Computed values

HSE06 on r2SCAN geometries run on amorphous InGaZnO4, O atom (bonded to 2 In and 1 Zn; 3.62 Å from the defect) at an O vacancy holding two H (charge +2; as one H on metal and a hydroxyl; the missing O was bonded to 2 In and 1 Zn; nearest metals In at 2.0 Å, In at 2.3 Å, Zn at 2.7 Å, Ga at 3.4 Å and Ga at 3.6 Å) (remark: such values missed their lab check; a learned potential made the glass; the structure isn't a minimum in HSE06) finished: quadrupole coupling C_Q of ¹⁷O = 5.86 MHz